DFT results

With r2SCAN meta-GGA, we obtain for copper gallium selenide in Pna21 a formation energy per atom of -0.57 eV per atom. As measured, CuGaSe2 (I-42d) has a formation enthalpy of -316.6 kJ/mol.
Calculations on CaCu2Sn2 in C2/m with r2SCAN meta-GGA yield a formation energy per atom of -0.34 eV per atom.
Calculations on ZrPtSb in Pnma with r2SCAN meta-GGA yield a formation energy per atom of -0.83 eV per atom.
Calculations on Co2O(PO4) in Pnnm with r2SCAN+U yield a formation energy per atom of -1.79 eV per atom.
With r2SCAN+rVV10, we obtain for Na2CaZn3As4 in Cm a formation energy per atom of -0.58 eV per atom.
With r2SCAN+U, we obtain for FeV2O4 in Fddd a formation energy per atom of -2.25 eV per atom.
With r2SCAN meta-GGA, we obtain for half-Heusler yttrium platinum antimonide a formation energy per atom of -1.36 eV per atom.
Calculations on BaCu8P4 in I4/m with GGA-PBE yield a formation energy per atom of -0.30 eV per atom.
With r2SCAN meta-GGA, we obtain for cadmium metagermanate perovskite in Pnma a formation energy per atom of -1.56 eV per atom.
Calculations on K3MoO3 in R-3 with r2SCAN meta-GGA yield a formation energy per atom of -1.73 eV per atom.
Calculations on LaRh in Fm-3m with r2SCAN meta-GGA yield a formation energy per atom of -0.65 eV per atom. Measurements on LaRh (Cmcm) find a formation enthalpy of -113 kJ/mol, or -0.584 eV/atom (298 K, high temperature calorimetry).
With r2SCAN+rVV10, we obtain for Rb2HfBr6 in P-3m1 a formation energy per atom of -1.84 eV per atom.
With r2SCAN+rVV10, we obtain for GaHfTaO6 in P312 a formation energy per atom of -3.00 eV per atom.
Calculations on CaTh2S4 in I-42d with r2SCAN meta-GGA yield a formation energy per atom of -2.15 eV per atom.
Calculations on Cs4Na2TlP3 in Fmm2 with r2SCAN meta-GGA yield a formation energy per atom of -0.38 eV per atom.
With r2SCANh, we obtain for Cs2BiO2I in C2/m a formation energy per atom of -1.45 eV per atom.